Simulation summary

- CaScCu2Ge2 (P-3m1), Ga substituting for Ge, 12.5% Ga: DFT (r2SCAN) a-axis lattice constant 4.224 angstrom, lattice parameter c 7.066 angstrom, mean distance between the dopant and its 3 nearest neighbours 2.431 angstrom, change in cell volume per atom 0.082 %
- RbGeSbBr6 (P312), neutral Rb interstitial, 27-atom cell: hybrid DFT (HSE06) cell spin magnetic moment 1 Bohr magnetons
- cesium platinum mercury bromide (Cs2PtHgBr6) (I4/mmm, no. 139), (100) surface, 15.6 Å thin film: DFT (r2SCAN) theoretical lowest direct band-gap energy E_dir 1.290 eV
- chalcopyrite AgGaTe2: r2SCANh theoretical widest band gap in the vicinity of the Fermi level 1.288 eV, theoretical energy separation between the highest filled and lowest empty states 1.288 eV; vs observed: band gap = 1.35 eV (chalcopyrite)
- yttrium copper selenide (YCuSe2) (P3m1, no. 156), (11-20) surface, 6.1 Å thin film: hybrid DFT (HSE06) theoretical band gap Eg 2.05 eV
- Ti3Pd7 intermetallic (C2/m, no. 12): MEAM (force field) mean atomic volume 15.0 Å3/atom
- Ca2Au3InAl4 (P-4m2), Hg substituting for In, 1 in 4: rVV10 (remark: doubtful: it includes the strain energy of another functional's geometry) substitution energy 0.07 eV
- Li2H4O2BrI (Pmm2, no. 25), N atom occupying an O lattice site (site 1 of 2), 1 out of 8: DFT (PBEsol) substitution energy 4.56 eV